At the r2SCAN+U level, LiMg8Mn2ScV3O15 [P1] (remark: the magnetic order is undecided) shows a magnetic moment of 0.10 Bohr magnetons per atom. According to G0W0 with the Bethe-Salpeter equation (from r2SCAN), quartz-type boron phosphate (remark: estimated for the indirect exciton, with the direct one at 10.35 eV) has a computed G0W0+BSE optical gap of 10.20 eV. According to r2SCAN+rVV10, magnesium tin selenide (MgSnSe) [No. 129] has a magnetic moment of 0.00 Bohr magnetons per atom. According to r2SCAN+rVV10, silver zinc cobalt sulfide (Ag2ZnCoS3) [No. 46] has a magnetic moment of 0.00 Bohr magnetons per atom. According to rev-vdW-DF2, Sc2CrCo3 [P63/mmc] has a volume of 13.4 Å³ per atom. According to PBEsol+DMFT at 600 K with U = 6 eV, lutetium nickel oxide (LuNiO2) [No. 141] (u: 6.0, double counting: following, bands: pbesol, kelvin: 600) has a magnetic-ion contribution to the states at the poorer edge of the DMFT gap (0 if there is no gap or a wide band sets it) of 68 %. At the r²SCAN level, Ga7Ge2 [C2/m] shows a calculated density of 5.80 g/cm³, a ΔE vs. competing phases of 36 meV per atom, an energy of cohesion of 3.03 eV/atom and an electronic density of states at the Fermi level N(EF) of 0.18 per eV per atom. According to r2SCAN+rVV10, Rb7Li5Cd3Mn2Fe2S14 [Cm] has a volume of 23.3 Å³ per atom. According to r²SCAN, intermetallic Y2MnCoSn2 [No. 11] has a shear elastic modulus of 46 GPa and a tensile modulus of 114 GPa. According to r²SCAN, K2NiF4-type calcium orthogermanate (112) [No. 139] has a specific surface energy of 1.22 J/m2. According to r²SCAN, intermetallic UNb3 [No. 11] has a volume of 18.4 Å³ per atom. At the HSE06 level, As1 Ca1 I1 Mg1 [No. 164] shows a formation energy from the elements of -1.34 eV/atom. According to r²SCAN, intermetallic Nb3W3Mn7 (10-11) [No. 160] has a specific surface energy of 2.62 J/m2. According to r²SCAN, yttrium zirconate (102) [No. 2] has a specific surface energy of 0.98 J/m2. At the r2SCAN+rVV10 level, radium rhodium copper hydride (RaRhCuH6) [No. 176] shows a volume of 11.2 Å³ per atom. At the r²SCAN level, intermetallic Sr3RuCu2 [No. 193] shows a calculated density of 4.38 g/cm³, a ΔE vs. competing phases of 111 meV per atom, an energy of cohesion of 3.18 eV/atom and an electronic density of states at the Fermi level N(EF) of 0.68 per eV per atom.